Relaxed structures from a DFT study of the aqueous cleavage of the Si-O bond of Si(CH2OH)(OH)2-OSiH3 (a cluster model of a low-k film or a silane's monolayer) by HF; 3 further explicit waters

They can include metastable forms and fragments. Learned potentials proposed many of the starting structures.

The reactants' complex (1 C, 1 F, 15 H, 7 O and 2 Si atoms, singlet), relaxed in B3LYP-D4 in a continuum of water:
26
pbc="F F F"
O -1.369 -1.872 1.103
C -1.577 -1.606 -0.3
Si -0.351 -0.326 -0.911
O -0.592 1.111 -0.14
O 1.197 -0.834 -0.766
O -0.605 -0.078 -2.498
Si 0.055 -0.048 -4.009
F 2.277 -1.092 1.667
O 1.446 0.864 2.719
O -1.228 0.475 2.444
O 1.589 2.645 0.688
H -1.986 -2.563 1.389
H -1.444 -2.532 -0.887
H -2.608 -1.252 -0.478
H -0.914 1.06 0.794
H 1.601 -0.956 0.125
H -1.042 0.187 -4.974
H 0.714 -1.344 -4.301
H 1.051 1.045 -4.104
H 1.912 -0.214 2.167
H 1.579 1.581 2.039
H 0.463 0.744 2.759
H -1.416 -0.45 2.147
H -1.985 0.762 2.977
H 0.86 2.179 0.218
H 2.372 2.515 0.131

The products' complex (1 C, 1 F, 15 H, 7 O and 2 Si atoms, singlet), relaxed in B3LYP-D4 in a continuum of water:
26
pbc="F F F"
O -1.682 0.82 -1.939
C -1.404 2.1 -1.328
Si 0.235 2.128 -0.411
O 1.327 1.254 -1.24
O 0.161 1.747 1.163
O 2.137 -0.949 -0.005
Si 2.824 -0.89 1.503
F 0.748 3.666 -0.437
O -1.989 -1.332 -0.338
O 0.314 -2.779 -0.511
O -1.275 -0.279 2.065
H -0.968 0.6 -2.558
H -2.235 2.301 -0.636
H -1.429 2.895 -2.095
H 1.678 0.424 -0.814
H -1.628 -0.708 1.246
H 1.799 -1.033 2.565
H 3.49 0.428 1.609
H 3.83 -1.97 1.664
H 1.462 -1.666 -0.211
H -1.939 -0.55 -0.948
H -0.558 -2.311 -0.508
H 0.399 -3.163 -1.397
H -0.391 0.983 1.504
H -2.056 0.028 2.55
H -2.851 -1.745 -0.494

An intermediate (1 C, 1 F, 15 H, 7 O and 2 Si atoms, singlet), relaxed in B3LYP-D4 in a continuum of water:
26
pbc="F F F"
O -1.227 2.273 -0.475
C -0.069 1.437 -0.703
Si 0.732 0.709 0.856
O 2.238 1.172 1.433
O -0.206 -0.403 1.753
O 1.469 -0.599 -0.063
Si 3.007 -1.171 -0.092
F -0.001 2.024 1.83
O -3.287 0.534 -0.436
O -0.258 -2.15 -1.482
O -2.006 -1.55 0.281
H -1.133 2.63 0.427
H 0.696 2.009 -1.262
H -0.39 0.623 -1.369
H 2.214 1.927 2.038
H -2.567 -0.742 -0.048
H 3.013 -2.357 -0.987
H 3.48 -1.604 1.248
H 3.969 -0.181 -0.64
H 0.427 -1.569 -1.053
H -2.583 1.24 -0.476
H -1.416 -1.853 -0.507
H -0.416 -1.761 -2.356
H -0.689 0.027 2.476
H -1.331 -1.154 0.936
H -3.666 0.488 -1.327

An intermediate (1 C, 1 F, 15 H, 7 O and 2 Si atoms, singlet), relaxed in B3LYP-D4 in a continuum of water:
26
pbc="F F F"
O -1.235 2.261 -0.581
C -0.106 1.376 -0.73
Si 0.639 0.76 0.891
O 2.215 1.098 1.303
O -0.19 -0.414 1.751
O 1.456 -0.682 -0.115
Si 3.092 -1.113 -0.124
F 0.001 2.057 1.814
O -3.429 0.619 -0.691
O -0.114 -2.197 -1.401
O -2.19 -1.685 0.206
H -1.139 2.737 0.26
H 0.69 1.879 -1.311
H -0.447 0.529 -1.343
H 2.345 1.847 1.902
H -2.688 -0.896 -0.121
H 3.143 -2.31 -0.995
H 3.546 -1.463 1.235
H 3.907 -0.033 -0.714
H 0.816 -1.297 -0.662
H -4.123 0.935 -0.092
H -0.976 -2.059 -0.914
H -0.262 -1.865 -2.3
H -0.7 -0.059 2.495
H -1.55 -1.307 0.847
H -2.699 1.282 -0.611
